| crystal | space group | system | functional | result |
|---|---|---|---|---|
| SrSnS2 | P4/mmm, #123 | - | r²SCAN | net spin moment 0.00 μB per atom |
| LuCuSi | P63/mmc | wavelength: 633, thickness: 10 | GGA-PBEsol | b* 20; CIELAB chroma C*ab 21; integrated solar absorptance A_sol of an optically flat surface 43 %; light transmittance τv of a layer of thickness 10 nm under daylight illumination 41 %; hyperbolic bandwidth 0.16 eV; difference in %R between polarizations (λ = 633 nm) 1 points |
| TeOF2 | P41, #76 | - | r²SCAN | E_form -1.82 eV per atom |
| Th2(CN2)N2 | Immm, #71 | - | r²SCAN | high-frequency dielectric constant 4.72; lowest optical phonon frequency at Γ 78 1/cm; maximum zone-center phonon frequency with LO-TO splitting 2194 1/cm; average frequency ω_avg of the polar lattice vibrations 260 1/cm |
| Mg2Ga2Se2S3 | P-3m1, #164 | - | r²SCAN+rVV10 | net spin moment 0.00 μB per atom |
| Rb3Co2H9 | R3m, #160 | - | r²SCAN | volumetric mass density 3.16 g/cc; energy above the convex hull of competing phases -27 meV/atom; crystal binding energy relative to isolated atoms 2.56 eV per atom |
| OsSi4P4 | P1, #1 | - | r²SCAN | net spin moment 0.00 μB per atom |
| CsSCN | Pnma | - | r²SCAN | optical dielectric constant calculated with r2SCAN 2.80 |